Computed values

## KBaBiUO7 (space group Imma), temperature: 900, carriers: electrons, doping: 19
AMSET, without screening, in r2SCAN with spin-orbit coupling results
μ_e (AMSET, 900 K): 1 cm2/V·s
Seebeck coefficient calculated with AMSET at 900 K and an electron concentration of 10¹⁹ cm⁻³: -573 μV K⁻¹
peak n-type thermoelectric power factor S²σ at 900 K from AMSET: 2.7 μW/(cm K²)

## Sc2Se3 (space group Fddd), temperature: 900, bands: hse06, carriers: electrons, doping: 19
AMSET without the carriers' screening of phonons (r2SCAN's bands fitted to HSE06's, with spin-orbit coupling) results
μ_e (AMSET, 900 K): 12 cm2/V·s
electron mobility μ_e at 900 K along the second-highest-mobility axis (AMSET): 12 cm2/V·s
ratio of POP to total scattering rate for electrons in the pristine crystal at T = 900 K: 98 %
electron POP scattering rate at 900 K (undoped crystal): 296.4 per ps
AMSET-calculated mobility at 900 K for an electron concentration of 10¹⁹ cm⁻³: 11 cm2/V·s
σ (AMSET, n_e = 10¹⁹ cm⁻³, T = 900 K): 18 S/cm

## MgZnAsBr (space group P-3m1), temperature: 900, bands: hse06, carriers: electrons, doping: 19
AMSET without the carriers' screening of phonons (r2SCAN's bands fitted to HSE06's, with spin-orbit coupling) results
μ_e (AMSET, 900 K): 11 cm2/V·s
electron mobility μ_e at 900 K along the second-highest-mobility axis (AMSET): 16 cm2/V·s
ratio of POP to total scattering rate for electrons in the pristine crystal at T = 900 K: 90 %
electron POP scattering rate at 900 K (undoped crystal): 313.7 per ps
AMSET-calculated mobility at 900 K for an electron concentration of 10¹⁹ cm⁻³: 11 cm2/V·s
σ (AMSET, n_e = 10¹⁹ cm⁻³, T = 900 K): 17 S/cm

## Rb2BaPb2UO9 (space group P-3c1), temperature: 900, bands: hse06, carriers: electrons, doping: 19
AMSET without the carriers' screening of phonons (r2SCAN's bands fitted to HSE06's, with spin-orbit coupling) results
μ_e (AMSET, 900 K): 6 cm2/V·s
electron mobility μ_e at 900 K along the second-highest-mobility axis (AMSET): 8 cm2/V·s
ratio of POP to total scattering rate for electrons in the pristine crystal at T = 900 K: 95 %
electron POP scattering rate at 900 K (undoped crystal): 425.3 per ps
AMSET-calculated mobility at 900 K for an electron concentration of 10¹⁹ cm⁻³: 5 cm2/V·s
σ (AMSET, n_e = 10¹⁹ cm⁻³, T = 900 K): 9 S/cm

## GePoO4 (space group I41/a), temperature: 900, bands: hse06, carriers: electrons, doping: 19
AMSET without the carriers' screening of phonons (r2SCAN's bands fitted to HSE06's, with spin-orbit coupling) results
μ_e (AMSET, 900 K): 1 cm2/V·s
electron mobility μ_e at 900 K along the second-highest-mobility axis (AMSET): 1 cm2/V·s
ratio of POP to total scattering rate for electrons in the pristine crystal at T = 900 K: 89 %
electron POP scattering rate at 900 K (undoped crystal): 703.5 per ps
AMSET-calculated mobility at 900 K for an electron concentration of 10¹⁹ cm⁻³: 1 cm2/V·s
σ (AMSET, n_e = 10¹⁹ cm⁻³, T = 900 K): 2 S/cm

## TlCuHfS3 (space group Pnma)
AMSET without the carriers' screening of phonons (r2SCAN's bands fitted to HSE06's, with spin-orbit coupling) results
μ_e (AMSET, 900 K): 2 cm2/V·s
peak n-type thermoelectric power factor S²σ at 900 K from AMSET: 6.2 μW/(cm K²)
Seebeck coefficient calculated with AMSET at 900 K and an electron concentration of 10¹⁹ cm⁻³: -519 μV K⁻¹
peak dimensionless figure of merit for electron carriers at 900 K with an assumed phonon thermal conductivity κ_ph: 0.44
electron mobility μ_e at 900 K along the second-highest-mobility axis (AMSET): 0.0 cm2/V·s
electron POP scattering rate at 900 K (undoped crystal): 688.1 per ps

## YCuZnAs2 (space group P3m1), temperature: 900, bands: hse06, carriers: electrons, doping: 19
AMSET without the carriers' screening of phonons (r2SCAN's bands fitted to HSE06's, with spin-orbit coupling) results
μ_e (AMSET, 900 K): 30 cm2/V·s
electron mobility μ_e at 900 K along the second-highest-mobility axis (AMSET): 36 cm2/V·s
ratio of POP to total scattering rate for electrons in the pristine crystal at T = 900 K: 80 %
electron POP scattering rate at 900 K (undoped crystal): 96.9 per ps
AMSET-calculated mobility at 900 K for an electron concentration of 10¹⁹ cm⁻³: 29 cm2/V·s
σ (AMSET, n_e = 10¹⁹ cm⁻³, T = 900 K): 88 S/cm

## Sc3InO6 (space group R3), temperature: 900, bands: hse06, carriers: electrons, doping: 19
AMSET without the carriers' screening of phonons (r2SCAN's bands fitted to HSE06's, with spin-orbit coupling) results
μ_e (AMSET, 900 K): 6 cm2/V·s
electron mobility μ_e at 900 K along the second-highest-mobility axis (AMSET): 6 cm2/V·s
ratio of POP to total scattering rate for electrons in the pristine crystal at T = 900 K: 98 %
electron POP scattering rate at 900 K (undoped crystal): 389.8 per ps
AMSET-calculated mobility at 900 K for an electron concentration of 10¹⁹ cm⁻³: 6 cm2/V·s
σ (AMSET, n_e = 10¹⁹ cm⁻³, T = 900 K): 9 S/cm

## Mg2CdO3 (space group P-3m1)
AMSET without the carriers' screening of phonons (r2SCAN's bands fitted to HSE06's, with spin-orbit coupling) results
μ_e (AMSET, 900 K): 12 cm2/V·s
peak n-type thermoelectric power factor S²σ at 900 K from AMSET: 2.1 μW/(cm K²)
Seebeck coefficient calculated with AMSET at 900 K and an electron concentration of 10¹⁹ cm⁻³: -274 μV K⁻¹
peak dimensionless figure of merit for electron carriers at 900 K with an assumed phonon thermal conductivity κ_ph: 0.16
electron mobility μ_e at 900 K along the second-highest-mobility axis (AMSET): 12 cm2/V·s
electron POP scattering rate at 900 K (undoped crystal): 375.8 per ps

## Ag2PdO3 (space group Cm), temperature: 900, bands: hse06, carriers: electrons, doping: 19
AMSET without the carriers' screening of phonons (r2SCAN's bands fitted to HSE06's, with spin-orbit coupling) results
μ_e (AMSET, 900 K): 25 cm2/V·s
electron mobility μ_e at 900 K along the second-highest-mobility axis (AMSET): 30 cm2/V·s
ratio of POP to total scattering rate for electrons in the pristine crystal at T = 900 K: 79 %
electron POP scattering rate at 900 K (undoped crystal): 65.2 per ps
AMSET-calculated mobility at 900 K for an electron concentration of 10¹⁹ cm⁻³: 22 cm2/V·s
σ (AMSET, n_e = 10¹⁹ cm⁻³, T = 900 K): 35 S/cm

## BiInSnGeTe6 (space group P-3), temperature: 900, bands: hse06, carriers: electrons, doping: 19
AMSET without the carriers' screening of phonons (r2SCAN's bands fitted to HSE06's, with spin-orbit coupling) results
μ_e (AMSET, 900 K): 32 cm2/V·s
electron mobility μ_e at 900 K along the second-highest-mobility axis (AMSET): 37 cm2/V·s
ratio of POP to total scattering rate for electrons in the pristine crystal at T = 900 K: 96 %
electron POP scattering rate at 900 K (undoped crystal): 130.7 per ps
AMSET-calculated mobility at 900 K for an electron concentration of 10¹⁹ cm⁻³: 30 cm2/V·s
σ (AMSET, n_e = 10¹⁹ cm⁻³, T = 900 K): 49 S/cm

## BeSnAsP (space group Cc)
AMSET without the carriers' screening of phonons (r2SCAN's bands fitted to HSE06's, with spin-orbit coupling) results
μ_e (AMSET, 900 K): 71 cm2/V·s
peak n-type thermoelectric power factor S²σ at 900 K from AMSET: 59.4 μW/(cm K²)
Seebeck coefficient calculated with AMSET at 900 K and an electron concentration of 10¹⁹ cm⁻³: -421 μV K⁻¹
peak dimensionless figure of merit for electron carriers at 900 K with an assumed phonon thermal conductivity κ_ph: 1.62
electron mobility μ_e at 900 K along the second-highest-mobility axis (AMSET): 100 cm2/V·s
electron POP scattering rate at 900 K (undoped crystal): 50.1 per ps